[HSE] wurtzite aluminium nitride in P63mc, hexagonal, (Ga(Al)–V(N)) defect complex, charge +2, spin 1/2, about Cs symmetry, nucleus: Al with 4 N at 1.87 to 1.92 Å, 6.35 Å from the atom with the most spin, mean of 2 alike (remark: the sign means little, as η is near 1): quadrupole coupling eQVzz/h of ²⁷Al = 3.30 MHz, field-gradient asymmetry η = 0.98
[HSE] theta-aluminium oxide, (Hf(Al)–Mg(Al)) defect complex, charge +1, spin 1/2, on the Al site with 6 O at a mean 1.93 Å and the Al site with 6 O at a mean 1.93 Å, about C1 symmetry, nucleus: Al with 6 O at 1.87 to 1.96 Å, 1.96 Å from the atom with the most spin (remark: HSE06, which gave the structure, may spread the hole too far): quadrupole coupling eQVzz/h of ²⁷Al = 4.07 MHz, field-gradient asymmetry η = 0.31, net spin on the atom (in its Voronoi cell) = -0.007 electrons, net s spin on the atom (in its PAW sphere) = -0.002 electrons, net p spin on the atom (in its PAW sphere) = -0.004 electrons, net d spin on the atom (in its PAW sphere) = -0.002 electrons
[PBEsol on HSE06 geometries] alpha-quartz germanium oxide in P3121, trigonal, (Al(Ge)–Hf(Ge)) defect complex, charge 0, spin 1/2, about C1 symmetry, nucleus: Al with 4 O at 1.71 to 1.81 Å, part of the defect, 1.81 Å from the atom with the most spin (remark: HSE06, which gave the structure, may spread the hole too far): quadrupole coupling eQVzz/h of ²⁷Al = 12.4 MHz, net spin on the atom (in its Voronoi cell) = -0.009 electrons